{"formula": "monoclinic ZrO2", "sg": "P21/c", "case": "C on O's site next to a vacancy of O, charge 0, on the O site with 3 Zr at 2.05 to 2.16 Å and the O site with 4 Zr at 2.15 to 2.27 Å", "xc": "r²SCAN", "remark": "such values missed their lab check, which had only other elements", "initial-state Zr 3d ΔBE referenced to the defect-free host (1 atom, distance to defect center 1.9 Å, algebraic minimum over 2 nonequivalent sites at that distance) [eV]": -0.84, "initial-state chemical shift of the zirconium 3d binding energy, referenced to the perfect lattice, for the atom with the higher value of 2 distinct kinds lying 1.9 Å from the centre of the defect [eV]": -0.71, "initial-state Zr 3d core-level binding energy shift relative to the pristine crystal for an atom 2.7 Å from the defect center [eV]": -0.37, "initial-state Zr 3d core-level binding energy shift relative to the pristine crystal for an atom 3.2 Å from the defect center [eV]": -0.26, "initial-state Zr 3d core-level binding energy shift relative to the pristine crystal for an atom 3.3 Å from the defect center [eV]": 0.20, "initial-state Zr 3d core-level binding energy shift relative to the pristine crystal for an atom 5.0 Å from the defect center [eV]": 0.23}